Zn2CdO3 in Cmc21 / PBEsol / volume: 13.1 Å³ per atom